DFT results

mono-H-terminated Si(100)-(2×1) (one H bonded to each dimer atom), etch step (*Si)SiF3 + HF(g) + H2O(g) → *SiH + H2O(g) + SiF4(g) (HF breaking the last Si-Si back bond, with H2O as the proton's relay; once the site has reacted with 2 HF), in-plane supercell area: 1.18 nm2 by transition-state theory on r²SCAN+rVV10 (remark: this method missed its lab check on barriers) -> base-10 logarithm of the forward rate constant in s⁻¹ at 25 °C, with the adsorbed state as the initial state -11.4, base-10 logarithm of the forward rate constant in s⁻¹ at 250 °C, with the adsorbed state as the initial state -2.2, base-10 logarithm of the forward rate constant in s⁻¹ at 600 °C, with the adsorbed state as the initial state 2.7
OH-functionalized amorphous SiO$_2$ at 4.1 OH/nm², etch step (*O)3SiCl + HCl(g) + H2O(g) → (*O)2SiCl2 + *OH + H2O(g) (HCl breaking the Si-O back bond, with H2O as the proton's relay), reaction site: Si, initial bonds to O: 1.60, 1.62 and 1.64 Å, to Cl: 2.04 Å, bond broken: 1.64 Å, cell area: 1.45 nm² by transition-state theory on rev-vdW-DF2//r²SCAN+rVV10 (remark: r2SCAN+rVV10 missed its lab check on barriers; one patch of a glass that a learned potential made; one site of one small amorphous model; the reference surface relaxed to a lower form; the surface is metastable, as it has a lower form) -> log10 of the forward rate constant (s⁻¹) at 25 °C, starting from the adsorbed reactant -6.1, log10 of the forward rate constant (s⁻¹) at 250 °C, starting from the adsorbed reactant 1.4, log10 of the forward rate constant (s⁻¹) at 600 °C, starting from the adsorbed reactant 5.4
hydrogen-covered silicon (001) 2×1 surface, reaction Si2H6(g) + H* → Si2H5* + H2(g) (exchange with a surface group; the molecule's Si atom gives one of its own H atoms to the leaving group, and takes the surface's) at a surface Ge atom next to Si, 2.36 nm² simulation cell by transition-state theory on ωB97M-V//r²SCAN+rVV10 with a CCSD(T) cluster correction (remark: not checked against measurements) -> base-10 logarithm of the rate constant (s⁻¹) at 800 °C, with the adsorbed state as the initial state 3.0, base-10 logarithm of the rate constant (s⁻¹) at 1000 °C, with the adsorbed state as the initial state 4.7